First-principles data

compound; symmetry; method; net magnetization [μB/atom]
rhombohedral PbSe; R-3c, No. 167; r2SCAN+rVV10; 0.00
orthorhombic Sc3Ni2Si3; Cmcm, No. 63; r2SCAN; 0.00
monoclinic Ba(IO3)2·H2O; C2/c, No. 15; r2SCAN; 0.00
orthorhombic OsO2; Pbcn, No. 60; r2SCAN; 0.00
monoclinic KB5O7(OH)2·H2O; P21/c, No. 14; r2SCAN+rVV10; 0.00
monoclinic TlAuS2; C2/m, No. 12; r2SCAN; 0.00
triclinic BeSiB2O6; P1, No. 1; HSE06; 0.00
monoclinic (H3O)Cs3(SO4)2·H2O; Cm, No. 8; r2SCAN; 0.00
tetragonal Cs2BeHfO4; I-4, No. 82; r2SCAN; 0.00
monoclinic Cu2HfTe3; C2/m, No. 12; r2SCAN+rVV10; 0.00
LuMoBO6; P21; r2SCAN+rVV10; 0.00
tetragonal (CNCl)4(CCl4); I-4, No. 82; r2SCAN+rVV10; 0.00